First-principles data

[transition-state theory on r2SCAN+rVV10] hydroxylated monoclinic ZrO2(-111) with 4.5 bridging OH nm⁻², reaction [C6H5N]H* + Ru(EtCp)2 → [C6H5N]Ru(EtCp)* + EtCpH (Ru(EtCp)2 = bis(ethylcyclopentadienyl)ruthenium) at a full inhibitor layer of aniline (bound by aniline + OH* → C6H6N* + H2O; 2.3 per nm²), less one molecule per cell,, 10 Pa gas pressure, 1.33 nm² cell (remark: not checked against measurements; with estimated vibrations): log10 of the prefactor of the reaction from the adsorbed state in s⁻¹ (250 °C) = 12.5, log10 of the rate constant of the reaction from the adsorbed state in s⁻¹ (250 °C) = -15.3
[B2GP-PLYP-D3(BJ)//ωB97X-D3(BJ)] gas-phase dissociative ionization e⁻ + SiH3(nBu) → SiH3 + nBu⁺ (rearranged) + 2 e⁻ (remark: not checked against measurements): thermochemical threshold energy at 0 K = 10.59 eV
[HSE06 + one-dimensional multiphonon theory] monoclinic HfO2 [P21/c], Sr on Hf's site, net spin 1 μB at charge +1 and 0 μB at charge 0, in a metastable form at charge 0 (remark: the host also self-traps holes; from an extrapolated curve; near or past the s-wave limit, so it only shows fast capture; such values missed their lab check badly, and real capture can be far faster): direct multiphonon capture cross-section at 300 K (hole capture at charge 0) = 1.1e-14 cm², direct multiphonon capture cross-section at 150 K (hole capture at charge 0) = 9.5e-15 cm², direct multiphonon capture cross-section at 450 K (hole capture at charge 0) = 1.1e-14 cm², direct multiphonon capture coefficient at 300 K (hole capture at charge 0) = 7e-08 cm³/s, activation energy of the capture cross-section near 300 K (hole capture at charge 0) = 0.01 eV
[rev-vdW-DF2] bare (001)-oriented monoclinic WO3 surface, ordered monolayer of the alcohol C4H10O (R-OH → RO* + H*, R = butyl, H* on a surface anion), packing density 3.69 molecules/nm², 2 per supercell (remark: not checked against measurements; protons moved, so the layer isn't quite the equation's product): reaction energy per molecule (from the uncoated surface and the gas, negative if favourable) = -1.51 eV, reaction energy per area (from the uncoated surface and the gas, negative if favourable) = -5.6 eV/nm²
[rev-vdW-DF2] the reaction MoO2I2(g) + 2 NH3(g) → Mo(s) + N2(g) + 2 H2O(g) + 2 HI(g) (remark: this method missed its lab check, putting depositions too far uphill): electronic reaction energy = 2.26 eV, reaction free energy with each gas at 1 bar (200 °C) = 0.72 eV, reaction free energy with each gas at 1 bar (300 °C) = 0.46 eV, reaction free energy with each gas at 1 bar (400 °C) = 0.20 eV
[LAK with a full core hole on r2SCAN geometries] melt-quenched amorphous InGaZnO4 (quench rate 3 K/ps), O atom (neighbours Zn at 1.92 Å (which has 4 O), Zn at 1.96 Å (4 O), In at 2.27 Å (5 O), In at 2.27 Å (6 O); 2.49 Å from the defect) at an O vacancy (charge +2; the missing O was bonded to 2 In and 1 Zn; nearest metals In at 2.2 Å, Zn at 2.5 Å, Ga at 2.9 Å, In at 3.4 Å and Zn at 3.5 Å) (remark: such values missed their lab check; a learned potential made the glass): shift of the onset of the O K-edge absorption (relative to the same atom without the defect) = 0.00 eV, shift of the centroid of the O K-edge absorption (relative to the same atom without the defect) = -0.11 eV
[r2SCAN+rVV10] zinc blende indium arsenide, Fe in an interstitial position: distance from the Fe atom to its nearest neighbour, As (charge +2) = 2.55 Å, distance from the Fe atom to its nearest neighbour, As (charge +1) = 2.55 Å
[LAK + Boltzmann transport with a constant mean free path] BaCd11 [I41/amd, tetragonal], structure optimized with r2SCAN (remark: the same calculation in r2SCAN missed its lab check; the mean Hall coefficient's sign depends on the scattering that is assumed): ordinary weak-field Hall coefficient at 295 K (negative if electron-like) (field along a) = 2.88 ×10⁻¹⁰ m³/C, ordinary weak-field Hall coefficient at 295 K (negative if electron-like) (field along c) = -4.50 ×10⁻¹⁰ m³/C, ordinary weak-field Hall coefficient at 295 K (negative if electron-like) (averaged over directions) = 0.419 ×10⁻¹⁰ m³/C
[PBEsol] strontium-doped HfO2 in the polar Pca2_1 phase, Sr on 3.12% of cation sites with compensating V_O on 1.56% of O sites, (001) epitaxial film, +3% biaxial strain, alloy modeled by one Hf31SrO63 SQS (remark: not checked against measurements): mean static permittivity (at fixed strain) = 27.7, static permittivity normal to the film (at fixed strain) = 29.2, mean optical permittivity = 5.04, static permittivity along the long axis a (at fixed strain) = 21.9, static permittivity along b (at fixed strain) = 32.1, static permittivity along the polar axis c (at fixed strain) = 29.2
[DD-r2SCAN] α-quartz germanium dioxide [P3121, trigonal], Hf dopant on a Ge site, ground-state configuration in each charge state (remark: not checked against measurements): relaxation volume (charge 0) = 18.6 Å³, slope of the formation energy with tensile biaxial strain in the (001) plane (charge 0) = -67 meV/%, slope of the formation energy with tensile strain under uniaxial stress along [100] (charge 0, minimum over orientations) = -42 meV/%, slope of the formation energy with tensile strain under uniaxial stress along [100] (charge 0, maximum over orientations) = 10 meV/%
[HSE06] interstitial H near the Al2O3/GaN(0001) interface, N-face (000-1) GaN/Al2O3 interface 2, 3.5 Å on the GaN side, bonded to 1 N in charge state +1, to 3 Ga in charge state -1 (remark: one site in one model; the H stays a proton, with its electrons on the stack's own atoms; its depth differs with its charge; this method missed its lab check): effective correlation energy U (charge 0) = -2.34 eV
[r2SCAN+rVV10] Cu2O(100) with 5.6×10¹⁴ cm⁻² bridging OH (copper native oxide model), inhibitor layer of ethanol (bound by EtOH + OH* → C2H5O* + H2O), 1.43 nm² periodic slab, molecular surface concentration 0.7 nm⁻²: fraction of the surface covered by the molecules' van der Waals spheres = 0.13, diameter of the widest opening = 11.8 Å, mean height of the molecules' top atoms above the surface = 2.8 Å
[RPBE//rev-vdW-DF2] splitting of RuH2(PF3)3* into co-products RuH2(PF3)2* and PF3* on the (0001) face of ruthenium (remark: this method puts whole depositions too far uphill; a ligand is bound by another atom than usual): reaction energy (each species adsorbed separately) = -0.13 eV
[r2SCAN+rVV10] a free-standing (0001) film of 3 cation layers cut from wurtzite (P63mc) AlN, 2×2 cell, with 3 × (OH⁻ added on the positive face and H⁺ added on the negative face) per 33 Å² cell (remark: the same calculation in HSE06 missed its lab check; sensitive to the arrangement of H; the k-mesh can miss a band edge): ionisation energy (from the bulk band edge, polarization's positive face) = 5.48 eV, ionisation energy (from the bulk band edge, polarization's negative face) = 4.64 eV
[rev-vdW-DF2] OH-terminated amorphous SiO2 (4.1 OH nm⁻²), band of the bend of OH bonded to Si (the lower in wavenumber of 2 such; one mode per cell) at the reacting site after the step O-SiHCl2* + H2O → O-SiHCl(OH)* + HCl (earlier: SiHCl3 binds at O-H and loses Cl as HCl), supercell cross-section 1.5 nm² (remark: such values missed their lab check in r2SCAN+rVV10; one small patch, and a learned potential made the glass; the product may have lower forms): harmonic wavenumber = 1095 cm-1
[LC-ωPBE-D3(BJ)/SMD//B3LYP-D4] the aqueous cleavage of the Ge-O bond of GeF3-OGe(OH)3 (a cluster model of GeO2) by H3PO4, 3 further explicit waters, etchant at 1 mol/L, associative path (remark: this method missed its lab check): Gibbs energy of the reactant complex relative to the separated reactants (25 °C) = 17.8 kJ/mol, Gibbs energy of the first intermediate relative to the separated reactants (adduct, 25 °C) = -30.5 kJ/mol, Gibbs energy of the second transition state relative to the separated reactants (Ge-O forms, 25 °C) = -8.9 kJ/mol, Gibbs energy of the second intermediate relative to the separated reactants (adduct, 25 °C) = -54.0 kJ/mol, Gibbs energy of the third transition state relative to the separated reactants (2 H transfers, 25 °C) = -13.5 kJ/mol, Gibbs energy of the third intermediate relative to the separated reactants (adduct, 25 °C) = -39.5 kJ/mol